an interstitial O2 molecule in amorphous In-Ga-Zn oxide (In:Ga:Zn = 3:1:1), at a site beside a void where it rests at charge 0 as a triplet O2 molecule, with O bonded to no metal, and O bonded to no metal
functional: hybrid DFT (HSE06)
remark: a learned potential made the glass; not checked against measurements, and a related check on crystals missed; one site in one model
effective correlation energy U: 0.06 eV

metathesis reaction In(CH3)3 + AlH3 → InH(CH3)2 + AlH2(CH3) in the gas phase
functional: ωB97M-V//ωB97X-D3(BJ)
remark: not checked against measurements
298 K reaction enthalpy: -26.0 kJ mol⁻¹
ΔG of reaction at 100 °C and 1 bar: -31.2 kJ mol⁻¹
ΔG of reaction at 200 °C and 1 bar: -32.9 kJ mol⁻¹
ΔG of reaction at 300 °C and 1 bar: -34.6 kJ mol⁻¹
ΔG of reaction at 400 °C and 1 bar: -36.4 kJ mol⁻¹